- MnSiGe in Fmm2: PET-OMat-S (machine-learned potential) mean atomic volume 12.9 Å³ per atom